formula & symmetry & system & method & remark & result \\
\hline
CaSnBr4 & C2/m & neutral O interstitial, 36-atom cell & DFT (LDA) & - & computed maximum bandgap in the neighbourhood of the Fermi energy 1.474 eV; computed occupied-unoccupied gap 1.474 eV \\
B4 Cu1 Li6 O10 & P1 & - & AM05 & - & largest single-site spin moment (m$_{max}$) 0.578 μ_B \\
zirconium tin selenide ZrSnSe$_4$ & Cmc2$_1$ & 2D sheet, 1 ML & DFT (LDA) & doubtful: it includes the strain energy of another functional's geometry & ΔE$_f$ -0.78 eV/atom \\
Nb1 S5 Te1 W2 & Cm & - & rVV10 & - & bulk modulus K 52 GPa \\
Pt$_2$Al$_3$ intermetallic & P$\bar{3}$m1 & - & DFT-HSE06 & - & average DOS within approximately ±0.4 eV of the Fermi level 0.173 states/eV per atom \\
InBSb2 & P3m1 & (11-20) surface, 6.1 Å film & MACE-MPA-0 (machine-learned potential) & - & E$_{surf}$ 0.07 J/m^2 \\
V$_2$CuGa intermetallic & P2$_1$/m & - & PET-OMat-S (machine-learned potential) & - & Hill-averaged shear modulus G$_H$ 47.77 GPa; Young's modulus E in the Hill approximation 128.3 GPa; Hill-averaged Poisson ratio 0.343; longitudinal acoustic velocity (polycrystalline average) 5.256 km/s; transverse sound velocity v$_t$ of the polycrystalline aggregate 2.570 km/s; elastic Debye temperature θ$_D$ 361.0 K \\
TaRh intermetallic & P4/mmm & (101) face, film thickness 9.1 Å & DFT-r2SCAN & doubtful: the cells may differ in a second way, such as a distortion that only some of them made, so their differences needn't come from the stated change & vertical distance between the film's topmost and bottommost nuclei 6.754 angstrom; minimum atomic pair distance r$_{min}$ 2.661 angstrom \\
MgTi$_2$Pt$_2$ intermetallic & P4/mbm & (100) face, film thickness 11.3 Å & DFT-HSE06 & doubtful: it includes the strain energy of another functional's geometry & E$_{surf}$ 2.27 J/m^2 \\
RbKSr2I6 & R3 & - & AM05 & - & computed maximum bandgap in the neighbourhood of the Fermi energy 4.155 eV; computed occupied-unoccupied gap 4.155 eV \\
Pd2CuIn & P4/mmm & Fe substituting for Cu, 1 in 8 & DFT-HSE06 & - & average DOS within approximately ±0.4 eV of the Fermi level 0.215 states/eV per atom; spin polarisation near the Fermi level -1.44 %; net magnetic moment of the simulation cell (spin only) 3.692 μ_B; largest single-site spin moment (m$_{max}$) 3.620 μ_B \\
B2 Li3 O6 Sc1 & P2$_1$/c & - & DFT (LDA) & - & computed maximum bandgap in the neighbourhood of the Fermi energy 4.539 eV; computed occupied-unoccupied gap 4.539 eV \\